DFT results

BaZn4GeSi2 in P4/mmm by WC -> DOS within ~0.2 eV of EF 0.217 states/eV per atom